First-principles data

According to transition-state theory on rev-vdW-DF2//r²SCAN+rVV10 (no better than guessing on published processes), the initial uptake of MoCl5 with no inhibitor on bare Mo(110) versus hydroxylated rutile SnO2(110), with 4.7 terminal OH and 4.7 bridging OH per nm² (precursor pressure of 10 Pa) (remark: this method missed its lab check on sticking probabilities; first steps on ideal surfaces, not a film's selectivity; this approach missed its lab check on selectivity; uptake on Mo(110) may be too high) has a log10 of the uptake rate on Mo(110) over that on SnO2 (250 °C) of 0.0, a log10 of the uptake rate on Mo(110) over that on SnO2 (400 °C) of 0.0 and a log10 of the uptake rate on Mo(110) over that on SnO2 (550 °C) of 0.1.